DFT results

An ordered monolayer of the amine C10H6F17N (R-NH2 → RNH2*, R = 1H,1H,2H,2H-perfluorodecyl) on bare (10-10) surface of AlN (packing density 2.16 molecules/nm², 1 per supercell) was studied in rev-vdW-DF2 (remark: not checked against measurements; protons moved, so the layer isn't quite the equation's product), where its SAM formation energy per molecule vs the unfunctionalized surface and gas-phase precursor (negative if exothermic) equals -3.31 eV and its grafting energy per unit area from the vapour onto the ungrafted surface (negative = favourable) equals -7.2 eV/nm². Within optB88-vdW on rev-vdW-DF2 geometries, an ordered monolayer of the phosphonic acid C18H39O3P (R-PO(OH)2 → RPO3H* + ½ H2, R = octadecyl) on bare RuAl(110) (3.19 molecules per nm², 2 per cell) (remark: not checked against measurements; r2SCAN+rVV10's magnetism here may be an artefact) is found to have a SAM formation energy per molecule vs the unfunctionalized surface and gas-phase precursor (negative if exothermic) of -4.16 eV.